Computed values

GGA-PBEsol run on hydroxylated (001)-oriented monoclinic HfO2 surface with 7.6 × 10¹⁴ bridging OH/cm², band of the bend of OH bonded to two Hf (the highest in wavenumber of 4 such; 2 modes per cell) at the reacting site after the step O-H* + O-HfCl3* → (O)2HfCl2* + HCl (earlier: HfCl4 binds at O-H and loses Cl as HCl; one surface proton had also moved), cell covering 1.1 square nanometres (remark: not checked against measurements; the product may have lower forms) finished: infrared intensity (per cell, field normal to the surface) = 0.2 km/mol
r²SCAN+rVV10 run on α-quartz SiO2(10-10) with 7.6 vicinal silanols per nm², band of the Si-O stretch of OH bonded to Si (one mode per cell) at the reacting site before the step O-H* + SiMe3(NMe2) → O-SiMe3* + HNMe2, 1.3 nm² cell (remark: not checked against measurements; less sure, as it couples to atoms that were held) finished: infrared intensity (per cell, field normal to the surface) = 47 km/mol
r²SCAN+rVV10 run on otherwise H-covered Si(111), band of the rock of SiH3 bonded to Si (2 modes per cell) at the reacting site after the step Si2H6(g) → Si2H5* + H* (at two neighbouring top atoms (bare Si and bare Si)), 1.2 nm² cell (remark: not checked against measurements; the product may have lower forms) finished: infrared intensity (per cell, field normal to the surface) = 13 km/mol
GGA-PBEsol run on OH-terminated amorphous InGaZnO4 (6.9 OH nm⁻²), band of the O-H stretch of hydrogen-bonded OH bonded to Ga and In (one mode per cell) at the reacting site after the step O-H* + O-AlCl2* → (O)2AlCl* + HCl (earlier: AlCl3 monomer binds at O-H and loses Cl as HCl), cell covering 1.2 square nanometres (remark: not checked against measurements; one small patch, and a learned potential made the glass; other bonds also changed, which the equation doesn't show; the product may have lower forms) finished: infrared intensity (per cell, field normal to the surface) = 35 km/mol
r²SCAN+rVV10 run on bare Ir(111) surface, band of the symmetric Ta-Cl stretch of Cl bonded to Ir and Ta (one mode per cell) at the reacting site after the step TaCl5 → TaCl4* + Cl*, cell covering 1.0 square nanometres (remark: not checked against measurements; the product may have lower forms) finished: infrared intensity (per cell, field normal to the surface) = 0.9 km/mol
GGA-PBEsol run on OH-terminated α-Al2O3(0001) with 15.3 bridging OH nm⁻², band of the O-H stretch of hydrogen-bonded OH bonded to two Al (the lower in wavenumber of 2 such; one mode per cell) at the reacting site after the step O-H* + Si(nPr)Cl3 → O-Si(nPr)Cl2* + HCl, cell covering 1.4 square nanometres (remark: not checked against measurements; the product may have lower forms) finished: infrared intensity (per cell, field normal to the surface) = 0.1 km/mol
GGA-PBEsol run on p(2×2) asymmetric-dimer phase of bare Ge(100), band of the N-C stretch of CH2 bonded to C and N (2 modes per cell) at the reacting site after the step Hf(NEtMe)4 → Hf(NEtMe)3* + NEtMe*, cell covering 1.3 square nanometres (remark: not checked against measurements; another conformer than in r2SCAN+rVV10; the product may have lower forms; rough, from few k-points) finished: infrared intensity (per cell, summed over both in-plane directions) = 130 km/mol
GGA-PBEsol run on bare Ru(0001), band of the C-C stretch of CH bonded to two C and Co (the lower in wavenumber of 2 such; one mode per cell) at the reacting site after the step CoCp(CO)2 → Co(C5H5)(CO)* + CO*, 1.0 nm² cell (remark: not checked against measurements; the product may have lower forms) finished: infrared intensity (per cell, field normal to the surface) = 0.5 km/mol
r²SCAN+rVV10 run on β-Si3N4(0001) with 6.0 NH2 and 6.0 NH per nm², band of the symmetric N-H stretch of weakly hydrogen-bonded NH2 bonded to Si (one mode per cell) at the reacting site after the step N-H* + N-HfCl3* → (N)2HfCl2* + HCl (earlier: HfCl4 binds at N-H and loses Cl as HCl), 1.5 nm² cell (remark: not checked against measurements; the product may have lower forms) finished: infrared intensity (per cell, field normal to the surface) = 1.8 km/mol
GGA-PBEsol run on bare Mo(110) surface, band of the rock of CH3 bonded to N (the 3rd highest in wavenumber of 4 such; one mode per cell) at the reacting site before the step NMe2* → MeN=CH2* + H* (earlier: NMe2 is adsorbed alone), cell covering 1.1 square nanometres (remark: not checked against measurements) finished: infrared intensity (per cell, field normal to the surface) = 0.0 km/mol
rev-vdW-DF2 run on hydroxylated (001)-oriented monoclinic ZrO2 surface with 7.5 × 10¹⁴ bridging OH/cm², band of the bend of OH bonded to two Zr (the 3rd highest in wavenumber of 4 such; one mode per cell) at the reacting site after the step O-H* + HfCl4 → O-HfCl3* + HCl, cell covering 1.1 square nanometres (remark: not checked against measurements; the product may have lower forms) finished: infrared intensity (per cell, field normal to the surface) = 24 km/mol
GGA-PBEsol run on OH/H2O-terminated AlN(0001) (3:1 ratio, all surface Al atoms capped), band of the Al-O stretch of OH bonded to Al (mixed with the bend of OH bonded to Al; motion of the slab's own bonds; the higher in wavenumber of 2 such; 2 modes per cell), cell covering 1.0 square nanometres (remark: not checked against measurements; the slab has an unscreened polarization field; rough, from few k-points) finished: infrared intensity (per cell, summed over both in-plane directions) = 210 km/mol